{"compound": "V5S8", "space_group": "C2/m", "system": "Zr substituting for V (site 1 of 3), 1 in 10", "method": "r2SCAN+D3(BJ)", "remark": "doubtful: it includes the strain energy of another functional's geometry", "energy of substitution [eV]": -1.90}
{"compound": "Mg2Pt9Sb", "space_group": "P4/mmm", "system": "Li_Mg, 1 of 8 replaced", "method": "HSE06 hybrid DFT", "energy of substitution [eV]": 1.11}
{"compound": "ilmenite-type O3SnZn", "system": "Zr_Zn, 1 of 8 replaced", "method": "DFT (PBEsol)", "energy of substitution [eV]": -3.55}
{"compound": "Al3Pt5", "space_group": "Pbam", "system": "Au_Pt (next to 5 Al and 7 Pt), 1 of 20 replaced", "method": "optB88-vdW", "remark": "doubtful: it includes the strain energy of another functional's geometry", "energy of substitution [eV]": 1.08}
{"compound": "Ag3Al6Zn2", "space_group": "R-3m", "system": "Ga_Al (next to 9 Al and 3 Zn), 1 of 24 replaced", "method": "DFT (PBEsol)", "energy of substitution [eV]": 0.05}
{"compound": "Ga2S2Te", "space_group": "I41md", "system": "Na_Ga, 1 of 16 replaced", "method": "PET-OMat-S+D3(BJ) (machine-learned potential)", "energy of substitution [eV]": 1.03}
{"compound": "CGaV2", "space_group": "P63/mmc", "system": "Fe_Ga, 1 of 8 replaced", "method": "r2SCAN meta-GGA", "energy of substitution [eV]": 1.02}
{"compound": "MoSi2-type AlCr2", "system": "Zr_Cr, 1 of 18 replaced", "method": "r2SCAN-L", "energy of substitution [eV]": 1.59}
{"compound": "Ag2ZnSiS4", "space_group": "Pc", "system": "Sb substituting for S (site 2 of 4), 1 in 16", "method": "r2SCAN+D3(BJ)-ATM", "remark": "doubtful: it includes the strain energy of another functional's geometry", "energy of substitution [eV]": 2.61}
{"compound": "TiNb2N3", "space_group": "P-6m2", "system": "P substituting for N (next to 6 Nb), 1 in 12", "method": "optB88-vdW", "remark": "doubtful: it includes the strain energy of another functional's geometry", "energy of substitution [eV]": 3.34}
{"compound": "AgCu4Gd", "space_group": "F-43m", "system": "Mn_Cu, 1 of 16 replaced", "method": "optPBE-vdW", "remark": "doubtful: it includes the strain energy of another functional's geometry", "energy of substitution [eV]": 0.64}
{"compound": "CuLaPdSb2", "space_group": "Cmme", "system": "Si_Sb (4-fold site), 1 of 12 replaced", "method": "PET-OMAD-S (machine-learned potential)", "energy of substitution [eV]": -0.09}
{"compound": "PdNb2S6", "space_group": "C2/m", "system": "Mo substituting for Nb, 1 in 6", "method": "r2SCAN meta-GGA", "remark": "doubtful: it includes the strain energy of another functional's geometry", "energy of substitution [eV]": 1.77}
{"compound": "PbS4Zn3", "space_group": "P-43m", "system": "Al_Zn, 1 of 12 replaced", "method": "DFT (PBEsol)", "energy of substitution [eV]": 0.41}
{"compound": "Ca3InPt8", "space_group": "Cm", "system": "Sc_Ca (next to 4 Ca and 12 Pt), 1 of 9 replaced", "method": "PET-OMat-S (machine-learned potential)", "energy of substitution [eV]": 0.23}
{"compound": "GeSi15", "space_group": "R3", "system": "P substituting for Si (site 5 of 7), 1 in 30", "method": "r2SCAN meta-GGA", "energy of substitution [eV]": -0.04}
{"compound": "AgGa6", "space_group": "P4/mmm", "system": "Sn substituting for Ga (12-fold site), 1 in 24", "method": "r2SCAN+SOC", "energy of substitution [eV]": 0.43}
{"compound": "body-centered cubic Mo", "system": "Pd_Mo, 1 of 32 replaced", "method": "DFT (PBEsol)", "remark": "doubtful", "energy of substitution [eV]": 0.78}
{"compound": "Y2IrSi", "space_group": "C2", "system": "Au substituting for Ir, 1 in 7", "method": "DFT-LDA", "remark": "doubtful: it includes the strain energy of another functional's geometry", "energy of substitution [eV]": 0.13}
{"compound": "LiMgH3", "space_group": "R-3", "system": "Cd substituting for Li, 1 in 8", "method": "HSE06 hybrid DFT", "remark": "doubtful: it includes the strain energy of another functional's geometry", "energy of substitution [eV]": 3.44}
{"compound": "Ge3AsP2", "space_group": "C2/m", "system": "Sb substituting for Ge (next to 1 Ge and 3 P), 1 in 18", "method": "SCAN+rVV10", "remark": "doubtful: it includes the strain energy of another functional's geometry", "energy of substitution [eV]": 1.42}
{"compound": "AuKSe", "space_group": "Cmcm", "system": "Zn_Au, 1 of 8 replaced", "method": "r2SCAN meta-GGA", "remark": "doubtful: a missing or small moment may come from starting with too little spin, or none", "energy of substitution [eV]": 1.44}
{"compound": "Br3InTl", "space_group": "R3", "system": "Al_Tl (site 1 of 2), 1 of 6 replaced", "method": "WC", "remark": "doubtful: it includes the strain energy of another functional's geometry", "energy of substitution [eV]": 1.47}
{"compound": "1T-SnSe2", "space_group": "P-3m1", "system": "Be substituting for Sn, 1 in 9", "method": "HSE06+D3(BJ)", "remark": "doubtful: it includes the strain energy of another functional's geometry", "energy of substitution [eV]": 2.56}